1. FePdAl2 [#123]: r²SCAN elastic constant C13 120.8 GPa, elastic constant C33 305.4 GPa, elastic constant C44 115.7 GPa, Poisson's ratio (Hill average) 0.255, longitudinal speed of sound in a polycrystal 6.829 km/s, transverse speed of sound in a polycrystal 3.919 km/s
2. Sc2OsAu [#123]: HSE06 elastic constant C13 108.0 GPa, elastic constant C33 144.3 GPa, elastic constant C44 70.55 GPa, Poisson's ratio (Hill average) 0.312, longitudinal speed of sound in a polycrystal 4.356 km/s, transverse speed of sound in a polycrystal 2.279 km/s
3. HfRuGe [#187]: PBEsol elastic constant C13 95.27 GPa, elastic constant C33 276.9 GPa, elastic constant C44 49.13 GPa, Poisson's ratio (Hill average) 0.367, longitudinal speed of sound in a polycrystal 4.685 km/s, transverse speed of sound in a polycrystal 2.150 km/s
4. ScNi2Zn [#123], at the lattice parameters of TiNi2Zn: LDA elastic constant C13 192.9 GPa, elastic constant C33 267.2 GPa, elastic constant C44 93.25 GPa, Poisson's ratio (Hill average) 0.379
5. Ca2NiO3Br [#129]: rVV10 elastic constant C13 30.38 GPa, elastic constant C33 53.11 GPa, elastic constant C44 24.23 GPa, largest spin moment on one atom 0.688 μB, Poisson's ratio (Hill average) 0.258
6. LiCd2InSe4 [#121]: PBEsol elastic constant C13 35.97 GPa, elastic constant C33 53.62 GPa, elastic constant C44 20.90 GPa, Poisson's ratio (Hill average) 0.345, longitudinal speed of sound in a polycrystal 3.425 km/s, transverse speed of sound in a polycrystal 1.665 km/s
7. rocksaline MgWN2: PBEsol elastic constant C13 93.99 GPa, elastic constant C33 539.7 GPa, elastic constant C44 179.6 GPa, Poisson's ratio (Hill average) 0.197, longitudinal speed of sound in a polycrystal 7.344 km/s, transverse speed of sound in a polycrystal 4.511 km/s
8. Au3Mg [I4/mmm]: PBEsol elastic constant C13 123.7 GPa, elastic constant C33 168.2 GPa, elastic constant C44 51.37 GPa, Poisson's ratio (Hill average) 0.382, longitudinal speed of sound in a polycrystal 3.466 km/s, transverse speed of sound in a polycrystal 1.517 km/s
9. B2AsP [P-4m2]: GFN1-xTB (tight binding) elastic constant C13 91.07 GPa, elastic constant C33 295.4 GPa, elastic constant C44 155.4 GPa, Poisson's ratio (Hill average) 0.177, Vickers hardness (empirical estimate) 19.90 GPa, longitudinal speed of sound in a polycrystal 8.906 km/s
10. CsLiHgTe2 [#119]: LDA elastic constant C13 16.82 GPa, elastic constant C33 34.94 GPa, elastic constant C44 13.70 GPa, Poisson's ratio (Hill average) 0.267, longitudinal speed of sound in a polycrystal 2.604 km/s, transverse speed of sound in a polycrystal 1.468 km/s
11. Fe5Si [#123]: HSE06 elastic constant C13 83.41 GPa, elastic constant C33 302.7 GPa, elastic constant C44 39.46 GPa, largest spin moment on one atom 3.112 μB, Poisson's ratio (Hill average) 0.306
12. Ti2TaAl [P4/mmm]: PBEsol elastic constant C13 101.1 GPa, elastic constant C33 188.2 GPa, elastic constant C44 86.60 GPa, Poisson's ratio (Hill average) 0.319
13. LuNbO4 [I41/amd]: r²SCAN elastic constant C13 89.97 GPa, elastic constant C33 274.9 GPa, elastic constant C44 23.78 GPa, Poisson's ratio (Hill average) 0.366, longitudinal speed of sound in a polycrystal 5.566 km/s, transverse speed of sound in a polycrystal 2.557 km/s
14. BaLa2Cu [#166]: PBEsol elastic constant C13 13.68 GPa, elastic constant C33 37.53 GPa, elastic constant C44 8.85 GPa, Poisson's ratio (Hill average) 0.375, longitudinal speed of sound in a polycrystal 2.083 km/s, transverse speed of sound in a polycrystal 0.931 km/s
15. Y2Mn3CoSi4 [#115]: PBEsol elastic constant C13 114.3 GPa, elastic constant C33 205.1 GPa, elastic constant C44 102.2 GPa, largest spin moment on one atom 2.002 μB, Poisson's ratio (Hill average) 0.283, longitudinal speed of sound in a polycrystal 6.583 km/s
16. AuSnSb [P3m1]: PBEsol elastic constant C13 59.87 GPa, elastic constant C33 92.31 GPa, elastic constant C44 37.27 GPa, Poisson's ratio (Hill average) 0.372, longitudinal speed of sound in a polycrystal 3.011 km/s, transverse speed of sound in a polycrystal 1.360 km/s
17. VCu3 [#194]: HSE06 (remark: not the ground state) elastic constant C13 65.27 GPa, elastic constant C33 200.3 GPa, elastic constant C44 41.62 GPa, largest spin moment on one atom 2.465 μB, Poisson's ratio (Hill average) 0.335, longitudinal speed of sound in a polycrystal 4.740 km/s
18. SrLa2HfO6 [#148]: r²SCAN elastic constant C13 41.51 GPa, elastic constant C33 149.6 GPa, elastic constant C44 44.82 GPa, Poisson's ratio (Hill average) 0.277, longitudinal speed of sound in a polycrystal 5.074 km/s, transverse speed of sound in a polycrystal 2.820 km/s
19. Rb3K2LiBi2 [#166]: HSE06 elastic constant C13 2.33 GPa, elastic constant C33 27.57 GPa, elastic constant C44 2.40 GPa, Poisson's ratio (Hill average) 0.300
20. AgInSe2 [#84]: AM05 elastic constant C13 2.46 GPa, elastic constant C33 37.68 GPa, elastic constant C44 1.55 GPa, Poisson's ratio (Hill average) 0.265
21. W2RuCu [P4/mmm]: PBEsol elastic constant C13 225.0 GPa, elastic constant C33 409.3 GPa, elastic constant C44 155.4 GPa, Poisson's ratio (Hill average) 0.328
22. Fe5Co3 [I4/mmm]: PBEsol elastic constant C13 172.1 GPa, elastic constant C33 320.6 GPa, elastic constant C44 148.0 GPa, largest spin moment on one atom 2.708 μB, Poisson's ratio (Hill average) 0.283, longitudinal speed of sound in a polycrystal 6.591 km/s
23. Au3Ag [#139]: PBEsol elastic constant C13 149.2 GPa, elastic constant C33 184.4 GPa, elastic constant C44 44.53 GPa, Poisson's ratio (Hill average) 0.411, longitudinal speed of sound in a polycrystal 3.423 km/s, transverse speed of sound in a polycrystal 1.333 km/s
24. Sr4MgS5 [#139]: PBEsol elastic constant C13 21.28 GPa, elastic constant C33 125.2 GPa, elastic constant C44 27.14 GPa, Poisson's ratio (Hill average) 0.236, longitudinal speed of sound in a polycrystal 5.366 km/s, transverse speed of sound in a polycrystal 3.154 km/s
25. Mg2GaN [#166]: PBEsol elastic constant C13 20.93 GPa, elastic constant C33 103.4 GPa, elastic constant C44 14.72 GPa, Poisson's ratio (Hill average) 0.280, longitudinal speed of sound in a polycrystal 5.588 km/s, transverse speed of sound in a polycrystal 3.090 km/s
26. Mg3Zn3S2Se4 [#156]: PBEsol elastic constant C13 39.19 GPa, elastic constant C33 100.7 GPa, elastic constant C44 16.81 GPa, Poisson's ratio (Hill average) 0.342, longitudinal speed of sound in a polycrystal 4.731 km/s, transverse speed of sound in a polycrystal 2.317 km/s
27. Al2SnTe [I-42d], on the lattice of Al2SnSe: r²SCAN elastic constant C13 64.63 GPa, elastic constant C33 103.7 GPa, elastic constant C44 35.34 GPa, Poisson's ratio (Hill average) 0.344, longitudinal speed of sound in a polycrystal 4.943 km/s, transverse speed of sound in a polycrystal 2.411 km/s
28. Ag3VSSe3 [R3m]: r²SCAN elastic constant C13 19.50 GPa, elastic constant C33 33.62 GPa, elastic constant C44 12.16 GPa, Poisson's ratio (Hill average) 0.334, longitudinal speed of sound in a polycrystal 2.686 km/s, transverse speed of sound in a polycrystal 1.341 km/s
29. Cd2ZnSe2Te [#156]: PBEsol elastic constant C13 34.78 GPa, elastic constant C33 87.56 GPa, elastic constant C44 15.31 GPa, median energy of the optical transitions 4.346 eV, Poisson's ratio (Hill average) 0.344, longitudinal speed of sound in a polycrystal 3.659 km/s
30. Li5PTe [P4/mmm]: PBEsol elastic constant C13 23.13 GPa, elastic constant C33 62.22 GPa, elastic constant C44 44.67 GPa, Poisson's ratio (Hill average) 0.173, longitudinal speed of sound in a polycrystal 5.242 km/s, transverse speed of sound in a polycrystal 3.296 km/s
31. In6Se5S [#156]: r2SCAN+D3(BJ) elastic constant C13 12.37 GPa, elastic constant C33 31.02 GPa, elastic constant C44 9.65 GPa, Poisson's ratio (Hill average) 0.264
32. Y2O [#164]: r²SCAN elastic constant C13 50.43 GPa, elastic constant C33 148.7 GPa, elastic constant C44 22.76 GPa, Poisson's ratio (Hill average) 0.303, longitudinal speed of sound in a polycrystal 5.126 km/s, transverse speed of sound in a polycrystal 2.725 km/s